## La₃OY (Pm3̄m, cubic), at 0.5 GPa
HSE06 hybrid DFT results
volume: 27.8 Å³ per atom